crystal, theory, remark, common logarithm of the desorption rate coefficient k_des in s⁻¹ at 200 °C, common logarithm of the desorption rate coefficient k_des in s⁻¹ at 300 °C, common logarithm of the desorption rate coefficient k_des in s⁻¹ at 400 °C
Mo(321) with adsorbed CH2CCHCCH, detailed balance with unit sticking on RPBE//rev-vdW-DF2, the same calculation in rev-vdW-DF2 missed its lab check on binding energies, -27.7, -19.4, -13.6